calcite-type AlBO3 [R-3c] by r2SCAN meta-GGA → lattice thermal conductivity in its best direction at 300 K by the Boltzmann equation in r2SCAN 45.19 W/(m K)
Y3Sb2Te [I4/mmm] by the Boltzmann equation for a metal (on r²SCAN's electron-phonon coupling, with PBEsol's spin-orbit correction) → mean free path of electrons at 300 K in r2SCAN, with any correction for spin-orbit coupling 12.2 nm, phonon-limited resistivity at 300 K in r2SCAN, with any correction for spin-orbit coupling 21.71 μΩ cm, resistivity at 300 K of a square wire 8 nm wide in r2SCAN, with any correction for spin-orbit coupling 41.4 μΩ cm, Drude lifetime of the electrons at 300 K in r2SCAN, with any correction for spin-orbit coupling 15.2 fs, ratio of the highest to the lowest resistivity by direction in r2SCAN, with any correction for spin-orbit coupling 1.00, phonon-limited resistivity at 300 K along the best direction in r2SCAN, with any correction for spin-orbit coupling 21.71 μΩ cm
Th3Si2 [P4/mbm] by Ziman's formula (on r²SCAN's electron-phonon coupling, with PBEsol's spin-orbit correction) → rise of the phonon-limited resistivity with temperature at 300 K 0.351 % per K
ordered Sn0.125Si0.875 [P-43m], wavelength: 580, thickness: 600, diameter: 10, bias: 0.5, gap: HSE06, bands: semilocal, shift: 0.28 by HSE06, with r²SCAN's spin-orbit correction and a shift set by hand (remark: with an input set by hand) → theoretical band gap in the photodiode 0.94 eV